With DFT (r2SCAN), we obtain for the (110) surface of Zr2CrZn in P4/mmm (6.9 Å film) a calculated bandgap energy of 0.00 eV. Calculations on PdNi₃GeSi in P3m1, #156 with hybrid DFT (HSE06) yield a calculated bandgap energy of 0.00 eV. With LAK, we obtain for CdSbAsO₅ in P1̄, #2 a calculated bandgap energy of 2.98 eV. With SOGGA, we obtain for the (001) surface of Zr2CoGe in P21/m (20.6 Å film) a calculated bandgap energy of 0.00 eV. With PBEsol+D3(BJ), we obtain for Ca₂Ag₃AuGe₂S₄Se₄ in P2, #3 a calculated bandgap energy of 0.72 eV. Calculations on ScAsS in P4/nmm with r2SCAN+D3(BJ)-ATM yield a calculated bandgap energy of 0.00 eV. With hybrid DFT (HSE06), we obtain for Sn₆SSe₅(010) surface in C2/m, #12 (6.3 Å film) a calculated bandgap energy of 0.00 eV. Calculations on NbAu₂Zn₃(110) surface in P4/mmm, #123 (8.1 Å film) with hybrid DFT (HSE06) yield a calculated bandgap energy of 0.00 eV. Calculations on VTaNbC₃(110) surface in I4mm, #107 (4.4 Å film) with vdW-DF2 yield a calculated bandgap energy of 0.00 eV. Calculations on CsCrSe₂ in R3m, #160 with hybrid DFT (HSE06) yield a calculated bandgap energy of 1.74 eV. Calculations on the (11-20) surface of Au2Sb in P63/mmc (10.4 Å film) with DFT (r2SCAN) yield a calculated bandgap energy of 0.00 eV. Calculations on Y4ScAs5 in I4/m with hybrid DFT (HSE06) yield a calculated bandgap energy of 0.00 eV. With TM, we obtain for Ca₂IrRhSi₂ in P2₁/m, #11 a calculated bandgap energy of 0.00 eV. With HISS, we obtain for the (100) surface of beta-RbCrCl3 in C2/m (6.0 Å film) (remark: not the ground state) a calculated bandgap energy of 4.37 eV. Calculations on a (101̄1) thin film of MgPd₆Ga₈ (about 12 Å thick (on the ordered crystal's own axes)) with HSEsol yield a calculated bandgap energy of 0.00 eV. With hybrid DFT (HSE06), we obtain for a (10-10) film of CoAuSn4 (about 8 Å thick ({211} on the underlying cubic axes), with Sb for the outermost Sn) a calculated bandgap energy of 0.00 eV. With HSE06@PBE, we obtain for CdHgZnTe₃(112̄0) surface in P3m1, #156 (6.7 Å film) a calculated bandgap energy of 1.94 eV. Calculations on YZrTiNi₉ in R3m, #160 with hybrid DFT (HSE06) yield a calculated bandgap energy of 0.00 eV. With GAM, we obtain for CuAuAg₃ in C2/c, #15 a calculated bandgap energy of 0.00 eV. Calculations on Ag₅Au₃ in Pmm2, #25 with DFT (LDA) yield a calculated bandgap energy of 0.00 eV. With HSEsol+SOC, we obtain for RbAgF2 in R-3m a calculated bandgap energy of 4.20 eV. With DFT (LDA), we obtain for the (001) surface of AgCuSb in I4/mmm (12.6 Å film) a calculated bandgap energy of 0.00 eV. With hybrid DFT (HSE06), we obtain for Cs₄Zn₃CdAs₄ in I4̄2m, #121 a calculated bandgap energy of 0.65 eV. With DFT (r2SCAN), we obtain for CaScAuTe₃(001) surface in P2₁/m, #11 (9.6 Å film) a calculated bandgap energy of 0.69 eV.